Computed values

1. YSc2B6 (P6/mmm): DFT (r2SCAN) interband contribution to ε$_{2}$ at 0.5 eV 3.2, interband contribution to ε$_{2}$ at 0.75 eV 1.0, interband contribution to ε$_{2}$ at 1 eV 0.81, interband contribution to ε$_{2}$ at 1.25 eV 1.4, interband contribution to ε$_{2}$ at 1.5 eV 3.3, interband contribution to ε$_{2}$ at 2 eV 8.2
2. Sr$_{3}$Au$_{4}$P$_{2}$ (#12): DFT (r2SCAN) interband contribution to ε$_{2}$ at 0.5 eV 4.9, interband contribution to ε$_{2}$ at 0.75 eV 3.4, interband contribution to ε$_{2}$ at 1 eV 3.0, interband contribution to ε$_{2}$ at 1.25 eV 3.6, interband contribution to ε$_{2}$ at 1.5 eV 4.9, interband contribution to ε$_{2}$ at 2 eV 15
3. Y$_{2}$Ru$_{2}$Ge$_{2}$C (#12): DFT (r2SCAN) interband contribution to ε$_{2}$ at 3 eV 14, interband contribution to ε$_{2}$ at 5 eV 8.6
4. MgZr$_{3}$ (#59): DFT (r2SCAN) interband contribution to ε$_{2}$ at 3 eV 16, interband contribution to ε$_{2}$ at 5 eV 5.7
5. Zr3NiO (Cmcm): DFT (r2SCAN) interband contribution to ε$_{2}$ at 3 eV 14, interband contribution to ε$_{2}$ at 5 eV 8.8
6. Hf$_{2}$V$_{3}$W (#166): DFT (r2SCAN) interband contribution to ε$_{2}$ at 0.5 eV 88, interband contribution to ε$_{2}$ at 0.75 eV 54, interband contribution to ε$_{2}$ at 1 eV 40, interband contribution to ε$_{2}$ at 1.25 eV 31, interband contribution to ε$_{2}$ at 1.5 eV 29, interband contribution to ε$_{2}$ at 2 eV 34
7. ZrFe$_{4}$Sn (#216): DFT (r2SCAN) interband contribution to ε$_{2}$ at 0.5 eV 53, interband contribution to ε$_{2}$ at 0.75 eV 44, interband contribution to ε$_{2}$ at 1 eV 27, interband contribution to ε$_{2}$ at 1.25 eV 34, interband contribution to ε$_{2}$ at 1.5 eV 42, interband contribution to ε$_{2}$ at 2 eV 30
8. Y2TaPt9 (P4/mmm): DFT (r2SCAN) interband contribution to ε$_{2}$ at 3 eV 23, interband contribution to ε$_{2}$ at 5 eV 10
9. Sr2CuAl (R3m): r2SCAN+rVV10 interband contribution to ε$_{2}$ at 3 eV 3.1, interband contribution to ε$_{2}$ at 5 eV 2.8
10. YNi$_{4}$Ga$_{8}$ (#139): DFT (r2SCAN) interband contribution to ε$_{2}$ at 0.5 eV 59, interband contribution to ε$_{2}$ at 0.75 eV 37, interband contribution to ε$_{2}$ at 1 eV 43, interband contribution to ε$_{2}$ at 1.25 eV 29, interband contribution to ε$_{2}$ at 1.5 eV 23, interband contribution to ε$_{2}$ at 2 eV 19
11. Ca$_{2}$YGa$_{4}$ (#71): DFT (r2SCAN) interband contribution to ε$_{2}$ at 0.5 eV 10, interband contribution to ε$_{2}$ at 0.75 eV 17, interband contribution to ε$_{2}$ at 1 eV 27, interband contribution to ε$_{2}$ at 1.25 eV 23, interband contribution to ε$_{2}$ at 1.5 eV 15, interband contribution to ε$_{2}$ at 2 eV 21
12. Ba$_{2}$ZnRuO$_{6}$ (#225): DFT (r2SCAN) interband contribution to ε$_{2}$ at 0.5 eV 1.4, interband contribution to ε$_{2}$ at 0.75 eV 0.18, interband contribution to ε$_{2}$ at 1 eV 0.60, interband contribution to ε$_{2}$ at 1.25 eV 0.64, interband contribution to ε$_{2}$ at 1.5 eV 0.94, interband contribution to ε$_{2}$ at 2 eV 8.6
13. SrCu4Al6 (P-6m2): DFT (r2SCAN) interband contribution to ε$_{2}$ at 3 eV 17, interband contribution to ε$_{2}$ at 5 eV 4.9
14. Ag6ZnSb (P-1): DFT (r2SCAN) interband contribution to ε$_{2}$ at 3 eV 8.4, interband contribution to ε$_{2}$ at 5 eV 3.9
15. Ti$_{2}$VFe (#123): DFT (r2SCAN) interband contribution to ε$_{2}$ at 0.5 eV 25, interband contribution to ε$_{2}$ at 0.75 eV 19, interband contribution to ε$_{2}$ at 1 eV 26, interband contribution to ε$_{2}$ at 1.25 eV 34, interband contribution to ε$_{2}$ at 1.5 eV 38, interband contribution to ε$_{2}$ at 2 eV 27
16. LaPdPb (#189): DFT (r2SCAN) interband contribution to ε$_{2}$ at 0.5 eV 22, interband contribution to ε$_{2}$ at 0.75 eV 41, interband contribution to ε$_{2}$ at 1 eV 39, interband contribution to ε$_{2}$ at 1.25 eV 34, interband contribution to ε$_{2}$ at 1.5 eV 30, interband contribution to ε$_{2}$ at 2 eV 20
17. CaLaMgZn (P4mm): DFT (r2SCAN) interband contribution to ε$_{2}$ at 3 eV 6.2, interband contribution to ε$_{2}$ at 5 eV 3.3
18. La$_{2}$Al$_{3}$Si$_{4}$ (#64): DFT (r2SCAN) interband contribution to ε$_{2}$ at 3 eV 22, interband contribution to ε$_{2}$ at 5 eV 8.1
19. Y$_{3}$Cu$_{2}$Ga (#123): DFT (r2SCAN) interband contribution to ε$_{2}$ at 0.5 eV 77, interband contribution to ε$_{2}$ at 0.75 eV 43, interband contribution to ε$_{2}$ at 1 eV 21, interband contribution to ε$_{2}$ at 1.25 eV 19, interband contribution to ε$_{2}$ at 1.5 eV 20, interband contribution to ε$_{2}$ at 2 eV 15
20. tungsten diboride (#166): DFT (r2SCAN) interband contribution to ε$_{2}$ at 3 eV 16, interband contribution to ε$_{2}$ at 5 eV 10
21. HfZr$_{2}$NbN (#123): DFT (r2SCAN) interband contribution to ε$_{2}$ at 3 eV 17, interband contribution to ε$_{2}$ at 5 eV 8.9
22. Ti3IrN (Imma): DFT (r2SCAN) interband contribution to ε$_{2}$ at 0.5 eV 41, interband contribution to ε$_{2}$ at 0.75 eV 38, interband contribution to ε$_{2}$ at 1 eV 35, interband contribution to ε$_{2}$ at 1.25 eV 33, interband contribution to ε$_{2}$ at 1.5 eV 30, interband contribution to ε$_{2}$ at 2 eV 16
23. V4GaC3 (P63/mmc): DFT (r2SCAN) interband contribution to ε$_{2}$ at 0.5 eV 20, interband contribution to ε$_{2}$ at 0.75 eV 19, interband contribution to ε$_{2}$ at 1 eV 33, interband contribution to ε$_{2}$ at 1.25 eV 51, interband contribution to ε$_{2}$ at 1.5 eV 45, interband contribution to ε$_{2}$ at 2 eV 26
24. PtAgAu (C2/m): DFT (r2SCAN) interband contribution to ε$_{2}$ at 3 eV 11, interband contribution to ε$_{2}$ at 5 eV 4.9